Sr2MgTeO6 [C2/m, #12], Sr-on-Mg antisite defect, at the defect's most favorable μ limit / r2SCAN with HSE06 band edges / formation energy for E_F in the middle of the band gap 2.14 eV
Y3IrO6 [R-3, #148], F on the O site, at (0.04, 0.21, 0.4), Wyckoff 18f / r2SCAN with HSE06 band edges / (0/+) charge transition level above the VBM 1.85 eV / (0/+) charge transition level below the CBM 2.00 eV / (-/0) charge transition level above the VBM 1.88 eV / (-/0) charge transition level below the CBM 1.97 eV
K-phase YSiO2N [C2/c, #15], (010)-oriented surface, top layer 4 O, then Y, half a layer of Y and 2 Si / DFT (r2SCAN) / γ_surf 1.5 J m-2
Nd(IO3)3 [P21/c], La on Nd's site, in equilibrium with the phases into which the crystal would decompose / r2SCAN with HSE06 band edges (remark: further charges may be stable) / formation energy (charge 0, Fermi level at VBM) -0.01 eV